First-principles data

HfNI [Pmmn], orbitals: Hf I N
functional: r²SCAN+D4
share of N p at the top of a free layer's filled states: 21 %
share of Hf s at the bottom of a free layer's empty states: 0.0 %
share of Hf d at the bottom of a free layer's empty states: 99 %
share of I s at the bottom of a free layer's empty states: 0.0 %
share of I p at the bottom of a free layer's empty states: 0.0 %
share of N s at the bottom of a free layer's empty states: 0.0 %